{"formula": "RuMgGe2O6", "sg": "C2/m", "case": "at the lattice parameters of MgRuPb2O6", "xc": "DFT-LDA", "calculated electronic band gap [eV]": 0.00}
{"formula": "Zn2MgSe3", "sg": "P3m1", "xc": "sX-LDA", "calculated electronic band gap [eV]": 2.43}